DFT results

| compound | system | theory | remark | result |
|---|---|---|---|---|
| loss of one H atom from adsorbed HCOO to the Ni(111) surface, leaving CO₂* and H* | - | r²SCAN+rVV10//rev-vdW-DF2 | not checked against measurements | reaction energy (each species adsorbed separately) 0.48 eV |
| clean Ru(0001) | reaction Hf(OiPr)4 → Hf(OiPr)3* + OiPr* (Hf(OiPr)4 = tetraisopropoxohafnium), 1.57 nm² cell | RPBE//r²SCAN+rVV10 | not checked against measurements | reaction energy (from the separated reactants to the adsorbed products, with the surface annealed) 0.68 eV |
| Mo(HF)(NH)F₂* → Mo(NH)F₂* + HF* on the Mo/N-terminated β-Mo₂N(001) surface | - | rev-vdW-DF2 | this method puts whole depositions too far uphill | reaction energy (each species adsorbed separately) -0.42 eV |
| organosilicate glass (SiCOH) with CH2 as a quarter of its bridges (modelled as Si32C16O48H32) | reaction Si-O + HF → Si-F + H-O of one molecule with one Si-O bond, at one 1.62 Å bond picked as typical, with the attacked Si bonded to 4 O, and the leaving O to 2 Si at an angle of 144° to the bond | r²SCAN+rVV10 | this method missed its lab check on reaction energies; the glass is a bond-switching model | reaction energy (from the free gas and the empty glass, negative if favourable) 0.16 eV |
| bare Mo(110) | reaction InMe3 → InMe2* + Me* (InMe3 = trimethylindium) at a full inhibitor layer of butanethiol (bound by BuSH → C4H9S* + ½ H2; 5.9 per nm²), less one molecule per cell,, 1.54 nm² cell | optB88-vdW//r²SCAN+rVV10 | not checked against measurements; other bonds change too; the inhibitors move aside, over an unknown barrier | reaction energy (from the separated reactants to the adsorbed products) -1.31 eV |
| methylated a-SiO₂ representing SiOCH, with surface densities of 2.8 nm⁻² for Si-CH₃ and 1.4 nm⁻² for OH | reaction O-H* + CoCp2 → O-Co(C5H5)* + CpH (CoCp2 = bis(cyclopentadienyl)cobalt), 1.45 nm² cell | HSE06-D3(BJ)//r²SCAN+rVV10 | not checked against measurements; one patch of a glass that a learned potential made; the slab may have a lower form | reaction energy (from the separated reactants to the adsorbed products) -0.36 eV; reaction energy (from the separated reactants to the separated products, with the surface annealed) 0.08 eV |
| amorphous Al₂O₃ surface with an OH density of 7.2 nm⁻² | reaction Mo(C6H6)2 → Mo(C6H6)* + C6H6 at a full inhibitor layer of (dimethylamino)trimethylsilane (bound by SiMe3(NMe2) + H* → SiC3H9* + C2H7N; 2.7 per nm²), less one molecule per cell,, 1.11 nm² cell | HSE06-D3(BJ)//r²SCAN+rVV10 | not checked against measurements; a structure isn't fully relaxed; one patch of a glass that a learned potential made; the slab has a lower form | reaction energy (from the separated reactants to the separated products) 1.24 eV |
| c-[CCH₂CH₂CH(O)CHCH₂CH₂CH]* + O* → c-[CCH(O)CH₂CH₂CCHCH₂CH₂]* + OH* on Rh(111) | - | RPBE//rev-vdW-DF2 | not checked against measurements | reaction energy (each species adsorbed separately) -0.01 eV |
| clean Cu(111) | reaction SiMe3* → SiMe2* + Me* (further dissociation; following SiMe3(NMe2) → SiMe3* + NMe2*; the grafted Si is bonded to three Cu of the surface), 0.88 nm² cell | RPBE//r²SCAN+rVV10 | not checked against measurements | reaction energy 0.93 eV |
| clean IrO₂(110) | etch step NF3(g) → F (on 1 Ir) + NF2 (on 1 Ir) (NF3 breaking its N-F bond), 1.20 nm² cell | r²SCAN+rVV10 | not checked against measurements; a structure isn't fully relaxed | reaction energy (from the separated reactants to the product) -3.55 eV |
| the reaction CH2N* → CH2* + N* on Hf/N-terminated HfN(100) | - | rev-vdW-DF2 | not checked against measurements; the program warned about an electronic state | reaction energy (each species adsorbed separately) 1.16 eV |
| bare C54-TiSi2(001) | etch step CCl4(g) → CCl (on 2 Si and 1 Ti) + Cl (on 1 Si and 1 Ti) + 2 Cl (each on 1 Ti) (CCl4 breaking its C-Cl bond), 1.57 nm² cell | rev-vdW-DF2//r²SCAN+rVV10 | not checked against measurements; the surface is metastable, as it has a lower form | reaction energy (from the separated reactants to the product) -7.80 eV |